{"formula": "Zn4Mg7Sr3", "sg": "C2/m", "xc": "r2SCAN", "ρλ product along the least favorable axis [×10⁻¹⁶ Ω m²]": 24.6}
{"formula": "BaIr3Ga2", "sg": "P6/mmm", "xc": "r2SCAN", "ρλ product along the least favorable axis [×10⁻¹⁶ Ω m²]": 19.4}